Calculated properties

| crystal | symmetry | system | method | remark | result |
|---|---|---|---|---|---|
| BrClNa<sub>2</sub>Rb<sub>2</sub>Sb<sub>2</sub>Sn<sub>2</sub> | No. 164 | - | AMSET without the carriers' screening of phonons (r2SCAN's bands fitted to HSE06's, with spin-orbit coupling) | - | mobility of electrons at 600 K by AMSET 30 cm²/(V s); peak power factor with electrons at 600 K by AMSET 26.4 μW/(cm K²); Seebeck coefficient with 10¹⁹ electrons per cm³ at 600 K by AMSET -438 μV/K; peak figure of merit with electrons at 600 K for an assumed lattice 0.94; mobility of electrons at 600 K by AMSET along the second-best axis 43 cm²/(V s); rate at which polar phonons scatter electrons in the pure crystal at 600 K 137.9 per ps |
| HfPd<sub>2</sub>S<sub>6</sub> | No. 156 | - | G₀W₀@r2SCAN | - | complexity factor of the electrons by G0W0 8; electron mass by G0W0, in the lightest direction 0.45 mₑ; electron mass by G0W0, in the heaviest direction 2.16 mₑ; assured complexity factor of the electrons by G0W0 7.5; assured density-of-states mass of the electrons by G0W0 2.33 mₑ |
| Ir<sub>4</sub>Si<sub>5</sub> | No. 116 | - | r2SCAN | - | net magnetic moment 0.00 μB per atom |
| NaO<sub>3</sub>Ta | No. 167 | - | r2SCANh | - | electronic permittivity 4.46; lowest optical vibration at Γ -74 cm⁻¹; highest vibration at Γ, with the longitudinal shift 971 cm⁻¹ |
| Cu<sub>2</sub>Pb<sub>5</sub>Se<sub>6</sub> | No. 12 | wavelength: 248 | HSE06 with independent particles, at long wavelengths | - | long-wave refractive index by independent particles on HSE06's bands 3.76; long-wave birefringence by independent particles on HSE06's bands 0.063 |
| N<sub>3</sub>TaZr | No. 148 | - | HSE06+D3 | - | energy above competing phases 64 meV/atom |
| MgCdTe2 | R3m | - | HSE06 | - | calculated band gap 2.22 eV |
| γ-LiO<sub>5</sub>V<sub>2</sub> | - | - | r2SCAN+U | - | net magnetic moment 0.00 μB per atom |
| HRe<sub>3</sub> | No. 167 | - | r2SCAN | - | shear modulus 237 GPa; Young's modulus 590 GPa |
| Ba<sub>2</sub>GaH<sub>2</sub>LiP<sub>2</sub> | No. 115 | - | r2SCAN | - | net magnetic moment 0.00 μB per atom |
| GeInTe<sub>2</sub> (1 1 0) | No. 14 | - | r2SCAN+rVV10 | - | ionization potential 4.36 eV |
| rhombohedral BaO<sub>3</sub>Ti | - | - | r2SCANh | - | net magnetic moment 0.00 μB per atom |
| AlH₂SICl₂ | P2₁, No. 4 | - | r2SCAN+rVV10 | - | bulk modulus 9 GPa |
| NaPSn | No. 186 | temperature: 300 | Boltzmann equation in PET-MAD, on a structure that the potential relaxed and DFT didn't | - | share of the lattice thermal conductivity that is tunnelling between modes at 300 K by the Boltzmann equation in a learned potential 1.00 %; share of the heat-carrying phonons' scattering that is by four-phonon collisions at 300 K by the Boltzmann equation in a learned potential 17.0 %; free path beyond which half of the heat is carried at 300 K by the Boltzmann equation in a learned potential 30.9 nm; lattice thermal conductivity along a at 300 K by the Boltzmann equation in a learned potential 6.80 W/(m K); lattice thermal conductivity along b at 300 K by the Boltzmann equation in a learned potential 6.80 W/(m K); lattice thermal conductivity along c at 300 K by the Boltzmann equation in a learned potential 2.19 W/(m K) |
| H<sub>6</sub>MgZr<sub>2</sub> | No. 164 | pair: Mg Zr | a learned potential, in random cells that it relaxed and DFT didn't | - | ordering energy by a learned potential, in cells that it relaxed and DFT didn't 52 meV per atom |
| O<sub>6</sub>Pb<sub>2</sub>Sn | No. 12 | temperature: 300 | r2SCAN | - | lattice thermal conductivity along c at 300 K by the Boltzmann equation in r2SCAN 8.04 W/(m K) |
| hexagonal BRh | - | - | r2SCAN, at 300 K with vibrations | - | volume at 300 K with vibrations by r2SCAN 10.21 Å³ per atom |
| Bi<sub>2</sub>Pd<sub>2</sub>SrTi | No. 122 | - | r2SCAN | - | bulk modulus 76 GPa |
| W2Mn | I4/mmm | - | r2SCAN | - | shear modulus 80 GPa; Young's modulus 211 GPa |
| Tb5YN4 | P-3m1 | - | r2SCAN | 4f moments left out; the magnetic order is undecided | net magnetic moment 0.00 μB per atom |
| TaMo3 | P4/mmm | spin-orbit: if heavy | the Boltzmann equation for a metal (on r2SCAN's electron-phonon coupling, with PBEsol's spin-orbit correction) | - | phonon-limited resistivity at 300 K in r2SCAN, with any correction for spin-orbit coupling 4.97 μΩ cm; phonon-limited resistivity at 300 K along the best direction in r2SCAN, with any correction for spin-orbit coupling 4.87 μΩ cm; ratio of the highest to the lowest resistivity by direction in r2SCAN, with any correction for spin-orbit coupling 1.03; mean free path of electrons at 300 K in r2SCAN, with any correction for spin-orbit coupling 18.3 nm; Drude lifetime of the electrons at 300 K in r2SCAN, with any correction for spin-orbit coupling 18.8 fs; resistivity at 300 K of a square wire 8 nm wide in r2SCAN, with any correction for spin-orbit coupling 15.8 μΩ cm |
| LiO<sub>3</sub>Y<sub>2</sub> | No. 71 | - | r2SCAN | - | formation energy -3.12 eV per atom |
| NiV2O6 | C2/m | - | r2SCAN | - | bulk modulus 57 GPa |
| AsAu<sub>2</sub>SbTe<sub>2</sub> | No. 1 | - | HSE06 | - | calculated band gap 0.00 eV |